Compound; Symmetry; Case; expt.; Method; Remark; Result
ordered Au2As0.5P2.5; Cm; -; -; PET-OMat-S (machine-learned potential); -; mean atomic volume 19.9 Å³ per atom
ordered SnPI0.5Br0.5; Cm; -; -; GGA-PBEsol; -; formation energy per atom -0.14 eV atom⁻¹
Ta2NbC3(10-10) surface; P-3m1; 10.9 Å slab; -; GGA-PBEsol; -; "⟨dNN⟩ 2.114 angstrom; slab thickness between the outermost nuclei 9.676 angstrom; minimum interatomic distance 2.014 angstrom"
delta-TiH2; Fm-3m; -; formation enthalpy -144 kJ/mol (cubic, 298 K); PW91; doubtful: it includes the strain energy of another functional's geometry; formation energy per atom -0.51 eV atom⁻¹
LaYNb2O8; C2; Zr on the Nb site (ZrNb) (site 2 of 2), Zr doping level: 25%; -; HSE; -; "calculated widest DOS gap near the Fermi level EF 4.440 eV; calculated E_gap (HOMO-LUMO) 0.331 eV; total spin moment ms of the cell 1 μ_B; highest spin magnetic moment among all atomic sites 0.337 μ_B"
Pt2Mo-type VNi2; Immm; (010) surface, 5.3 Å film; -; GGA-PBEsol; -; electronic DOS in a window of about ±0.2 eV centered on the Fermi energy 1.708 states/eV per atom
Hf4Te3SO20; Pm; -; -; SevenNet-l3i5 (machine-learned potential); -; "Γ-point frequency of the computational cell's topmost phonon branch 1049 cm^-1; mixing enthalpy with respect to Pnma HfSO5 and Pnma HfTeO5 5.075 meV/atom"
MgGaN; P4/nmm; (100) surface, 7.9 Å film; -; PBEsol+D3(BJ); -; electron work function 3.73 eV
Cd3Se2Te(10-10) surface; P6_3mc; 11.4 Å slab; -; r²SCAN; -; ionisation energy 5.56 eV
SrCaSn; Pnma; Y substituting for Sr, 25% Y; -; GGA-PBEsol; -; "cell parameter a 8.000 angstrom; b-axis lattice constant 5.055 angstrom; unit-cell parameter c 9.610 angstrom; average distance from the dopant site to its 11 nearest neighbors 3.612 angstrom; relative variation of the volume per atom -4.182 %"
alpha-PbF2(001) surface; Pnma; 3.9 Å slab; -; RPBE; -; ionisation energy 6.62 eV
GeSnPCl; R3m; -; -; GGA-PBE; -; electronic DOS in a window of about ±0.2 eV centered on the Fermi energy 0.085 states/eV per atom
InGaS3(010) surface; Cm; 3.8 Å slab; -; GGA-PBE; -; CBM depth below vacuum 4.53 eV
beta-LiPb(110) surface; Pm-3m; 12.4 Å slab; -; revPBE; -; electron work function 3.64 eV
antifluorite K2Te(111) surface; -; 9.5 Å slab; -; r²SCAN; -; "⟨dNN⟩ 3.528 angstrom; slab thickness between the outermost nuclei 6.968 angstrom; minimum interatomic distance 3.516 angstrom"
ordered Ta0.25Nb0.75P; C2; -; -; GGA-PBEsol; -; formation energy per atom -1.10 eV atom⁻¹